With HSE06, we obtain for ZrCuNi$_{3}$Ga (No. 160) (remark: doubtful: the cell and its end members may not have kept one structure) a mixing energy relative to ZrNi$_{4}$Ga and ZrCu$_{4}$Ga in the F-43m structure of -15.56 meV atom⁻¹.